Calculated properties

When zinc-blende silicon carbide is calculated with TPSS (remark: doubtful: it includes the strain energy of another functional's geometry), the energy relative to the R3m structure is -0.26 meV/atom.